HSE predicts that Ga substituting for Mg neighboring a Mg vacancy defect in periclase (MgO) (charge 0, spin 1/2, about Cs symmetry, nucleus: Mg with 6 O at 2.01 to 2.23 Å, 2.23 Å from the atom with the most spin) (remark: HSE06, which gave the structure, may spread the hole too far; the isotropic part lacks core polarization) has a principal value of A(²⁵Mg) with the lowest magnitude of 3.88 MHz, a ²⁵Mg principal hyperfine coupling constant of intermediate magnitude of 6.36 MHz and a magnesium-25 hyperfine interaction along the principal axis of strongest coupling of 6.36 MHz.